Simulation summary

HSE06-D3(BJ)//r2SCAN+rVV10 run on amorphous Si2N2O terminated with 1.7 NH2, 3.4 OH and 3.4 NH groups per nm², etch step (*NH)2(*O)Si(OH) + HF(g) + H2O(g) → (*NH)2SiF(OH) + *OH + H2O(g) (HF breaking the Si-O back bond, with H2O as the proton's relay), Si site with initial bond lengths Si-O 1.62, 1.66 Å and Si-N 1.70, 1.73 Å, breaking the 1.66 Å bond, 1.18 nm² cell (remark: not checked against measurements; one patch of a glass that a learned potential made; one site of one small amorphous model; the surface is metastable, as it has a lower form) finished: E(slab with both reactants co-adsorbed) − E(slab) − ΣE(isolated molecules) = -1.50 eV
RPBE//r2SCAN+rVV10 run on β-Si3N4(10-10) surface with 4.5 NH2 groups and 4.5 NH groups per nm², etch step (*N)2SiF2 + HF(g) + H2O(g) → (*N)SiF3 + *NH + H2O(g) (HF breaking the Si-N back bond, with H2O as the proton's relay; once the site has reacted with 1 HF), in-plane cell area of 1.32 nm² (remark: not checked against measurements) finished: E(slab with both reactants co-adsorbed) − E(slab) − ΣE(isolated molecules) = -0.66 eV, E(separated products) − E(separated reactants) = -0.68 eV, reaction energy before product desorption (relative to isolated reactants) = -0.94 eV, desorption energy of the gas-phase product = 0.26 eV
HSE06-D3(BJ)//r2SCAN+rVV10 with a ωB97M-V cluster correction run on α-cristobalite SiO2(101) at 4.9 Si-CH3 groups/nm², etch step (*O)3Si(CH3) + HF(g) + H2O(g) → (*O)2SiF(CH3) + *OH + H2O(g) (HF breaking the Si-O back bond, with H2O as the proton's relay), in-plane cell area of 1.63 nm² (remark: not checked against measurements) finished: E(slab with both reactants co-adsorbed) − E(slab) − ΣE(isolated molecules) = -0.82 eV, E(separated products) − E(separated reactants) = 0.60 eV, reaction energy before product desorption (relative to isolated reactants) = 0.44 eV
RPBE//r2SCAN+rVV10 run on fluorinated wurtzite ZnO(0001) (5.6 bridging F nm⁻²), etch step *ZnF2 + *O + HF(g) + HF(g) → *ZnF2-F + *O-H + HF(g), where F is shared with Zn and Zn (HF splitting its H-F bond over ZnF2 and O, with a second HF as the proton's relay), in-plane cell area of 1.08 nm² (remark: not checked against measurements; the polar slab has an unscreened field) finished: E(slab with both reactants co-adsorbed) − E(slab) − ΣE(isolated molecules) = -0.97 eV, net energy change from separated reactants to separated products at the best site located = -0.23 eV
ωB97M-V//r2SCAN+rVV10 run on zinc-blende ZnS(110), with one H2S for each top Zn, a third of them split into SH and H, etch step *Zn + *SH + HF(g) + HF(g) → *Zn-F + HF(g) + H2S(g) (HF turning SH into H2S, with a second HF as the proton's relay), 1.22 nm² cell (remark: not checked against measurements; the reference surface relaxed to a lower form) finished: initial-state coadsorption energy E_coads for both molecules (negative values indicate binding) = -0.95 eV, minimum ΔE_rxn over the sites sampled (separated reactants → separated products) = 0.18 eV
RPBE//r2SCAN+rVV10 run on GaAs(110), with one OH on each top Ga and one H on each top As, etch step *Ga + *OH + HF(g) + NH3(g) → *Ga-F + H2O(g) + NH3(g) (HF turning OH into H2O, with NH3 as the proton's relay), 1.35 nm² cell (remark: not checked against measurements; the surface is metastable, as it has a lower form) finished: initial-state coadsorption energy E_coads for both molecules (negative values indicate binding) = -0.69 eV, E_rxn, isolated reactants to isolated products = -0.45 eV, ΔE from separated reactants to adsorbed products, prior to desorption = -0.60 eV, energy to desorb both gaseous products = 0.15 eV
r2SCAN+rVV10 run on Si(111), with one OH on each top Si atom, etch step (*Si)3Si(OH) + HF(g) + H2O(g) → (*Si)2SiF(OH) + *SiH + H2O(g) (HF breaking the Si-Si back bond, with H2O as the proton's relay), 1.15 nm² cell (remark: not checked against measurements) finished: E(slab with both reactants co-adsorbed) − E(slab) − ΣE(isolated molecules) = -1.79 eV, E(separated products) − E(separated reactants) = -0.85 eV, reaction energy before product desorption (relative to isolated reactants) = -1.44 eV, desorption energy of the gas-phase product = 0.59 eV